DFT-HSE06 gives oxygen vacancy near the a-HfO2/a-InGaZnO4 interface (layer: amorphous InGaZnO4, distance from interface 1: 5.1 Å, bonded atoms: 2 Ga + 1 In + 1 Zn) (remark: one site in one model; one charge is only metastable; the defect moves or rebonds away from this site; not converged with the cell's size; a lower structure may be missing; this method missed its lab check; includes rebonding) an unrelaxed trap level (+1 → +2, initial-state geometry) above the valence band top of amorphous InGaZnO4 of 1.35 eV and a mass-weighted distortion ΔQ (+2/+1) of 21.1 amu^½ Å.
DFT-HSE06 predicts that interstitial O near the interface of amorphous Al2O3 on amorphous InGaZnO4 (2.3 Å into the amorphous Al2O3 from interface 1, bonded to 1 Al + 1 In + 1 O at charge +1, bonded to 2 Al + 1 In at charge -2) (remark: one site in one model; includes a wider rearrangement of the stack; not converged with the cell's size; this method missed its lab check; includes rebonding) has an unrelaxed trap level (+1 → 0, initial-state geometry) above the valence band top of amorphous InGaZnO4 of 3.03 eV, a relaxation energy after the vertical transition from charge +1 to 0 of 1.98 eV and a mass-weighted distortion ΔQ (+1/0) of 17.9 amu^½ Å.
DFT-HSE06 predicts that H interstitial near the interface of noncrystalline SiO2 on noncrystalline InGaZnO4 (model 2) (4.0 Å from interface 2 in a-SiO2, bonded to 1 O for q = +1 and to 1 Si for q = -1) (remark: one site in one model; a metastable level; this method missed its lab check; includes rebonding) has an unrelaxed trap level (-1 → 0, initial-state geometry) above the valence band top of amorphous InGaZnO4 of 0.25 eV, a relaxation energy after the vertical transition from charge -1 to 0 of 2.28 eV and a mass-weighted distortion ΔQ (0/-1) of 9.9 amu^½ Å.